Simulation summary

At the r²SCAN level, ScRuIn3 [Pm-3m] shows a mean Bader charge (Sc) of 1.44 e, a mean Bader charge (Ru) of -1.05 e and a mean Bader charge (In) of -0.13 e.
According to r²SCAN, Hf2Cu [C2/m] has an interband ε2 (0.5 eV) of 56, an interband ε2 (0.75 eV) of 45, an interband ε2 (1 eV) of 40, an interband ε2 (1.25 eV) of 33, an interband ε2 (1.5 eV) of 33 and an interband ε2 (2 eV) of 22.
According to r²SCAN, Ca2MgPt4Ga3 [P-4m2] has a field gradient Vzz (Ca) of 1.38 ×10²¹ V/m², a field gradient's asymmetry (Ca) of 0.25, a quadrupole coupling size (Ca) of 1.37 MHz, a highest NQR line (Ca) of 0.291 MHz, a field gradient Vzz (Mg) of 0.08 ×10²¹ V/m² and a field gradient's asymmetry (Mg) of 0.00.
According to r²SCAN, orthorhombic Cu3 Ga2 Ti3 [Pmmm] has a resistivity times mean free path along worst axis of 16.8 ×10⁻¹⁶ Ω m² and a spin polarisation of current of -6 %.
According to r²SCAN, orthorhombic In1 Mg5 Y6 [Cmmm] has an interband ε2 (3 eV) of 12 and an interband ε2 (5 eV) of 5.7.
At the r2SCAN+rVV10 shifted to the HSE06 gap level, orthorhombic C₆H₄KN₃O₃S [P2₁2₁2₁] shows a refractive index at 589 nm (along a) of 1.95, a refractive index at 589 nm (along b) of 1.66 and a refractive index at 589 nm (along c) of 1.94.
According to HSE06, orthorhombic Ag3 Cs1 Dy2 Te5 [Cmcm] (remark: 4f levels left out) has a theoretical least direct gap of 1.76 eV, a theoretical band gap with spin-orbit coupling of 1.44 eV and a theoretical least direct gap with spin-orbit coupling of 1.57 eV.
According to r²SCAN, hexagonal Al3 Ir2 Ni1 Sc3 [P6̄2m] has an interband ε2 (0.5 eV) of 67, an interband ε2 (0.75 eV) of 54, an interband ε2 (1 eV) of 48, an interband ε2 (1.25 eV) of 25, an interband ε2 (1.5 eV) of 24 and an interband ε2 (2 eV) of 18.